CsCaVO4 (P21/m) was studied in DFT-r2SCAN (remark: elastically unstable), where its stiffness matrix element C44 equals 8.1 GPa, its stiffness matrix element C55 equals 12.2 GPa, its stiffness matrix element C66 equals -2.9 GPa, its stiffness matrix element C15 equals -10.9 GPa, its stiffness matrix element C25 equals -1.2 GPa and its stiffness matrix element C35 equals -2.8 GPa.
Within DFT-r2SCAN, MgNi3Si6 (R-3m) is found to have a wavelength of the reflectance dip of 740 nm and a reflectivity at the bottom of the spectral dip of 39 %.
Within DFT-r2SCAN, Nb3CSb (Cmcm) is found to have a stiffness matrix element C44 of 57.9 GPa, a stiffness matrix element C55 of 90.3 GPa and a stiffness matrix element C66 of 117 GPa.
RuIrGa2 (P4/mmm) was studied in DFT-r2SCAN, where its 400–700 nm absorption cross section per volume of a sphere in water in the small-particle limit equals 15 μm²/μm³ and its 700–1350 nm absorption cross section per volume of a sphere in water in the small-particle limit equals 10 μm²/μm³.